Computed values

With DFT-PBEsol, we obtain for a (110)-oriented film of SiO2 (silica) (~9 Å thick) a calculated energy gap of 3.44 eV.

With DFT-PBEsol, we obtain for CdHgZn3S5(11-20) surface (R3m) (slab thickness = 5.9 Å) an E_surf of 0.40 J m-2.

With DFT (LDA), we obtain for a neutral Br monovacancy (site 2 of 2) in Ru2Cl3Br3 (Amm2) (32-atom simulation cell, with respect to the elemental phases) (remark: doubtful: it includes the strain energy of another functional's geometry) a formation energy of 2.80 eV.

Calculations on Pb3Sn2SSe4 (R3m) with MACE-MPA-0 (machine-learned potential) (remark: without LO-TO splitting) yield a top zone-centre optical mode of 211 cm-1.

With GFN1-xTB (tight binding), we obtain for Cu4IBr3 (P-43m) a mean atomic volume of 25.8 Å^3/atom.

Calculations on an In atom occupying a Cd lattice site in CdO (cadmium oxide) (Cmc21) (25% In doping, +1% biaxial strain in the (11-20) plane) with DFT-PBEsol (remark: doubtful) yield a cell length a of 3.607 Å.

Calculations on cadmium germanium phosphide chalcopyrite(110) surface (slab thickness = 6.1 Å) with DFT-PBEsol yield a VBM depth below vacuum of 5.45 eV.

With DFT-PBEsol, we obtain for a neutral P monovacancy (5-fold site) in CuP2 (copper diphosphide) (P21/c) (calculated in a cell of 24 atoms) an average outward breathing displacement of the defect's nearest neighbours of -0.079 Å and a maximum atomic displacement in the host lattice of 1.110 Å.

Calculations on an isolated sheet of In2SeS (P63mc) (3 layers thick) with r2SCAN+D3(BJ) (remark: doubtful) yield a VBM depth below vacuum of 6.20 eV.

With DFT-PBEsol, we obtain for the (010) surface plane of HfZrO4 (HZO) (Pmmn) (slab thickness = 7.1 Å) an E_surf of 1.14 J m-2.

With DFT-PBE, we obtain for NbPS(001) surface (Immm) (slab thickness = 18.0 Å) a DOS within ~0.2 eV of E_F of 0.431 states/eV per atom.

With DFT (LDA), we obtain for the (010) surface plane of Ta2O5 (tantalum pentoxide) (Cmmm) (slab thickness = 13.0 Å) (remark: doubtful: it includes the strain energy of another functional's geometry) an E_surf of 0.94 J m-2.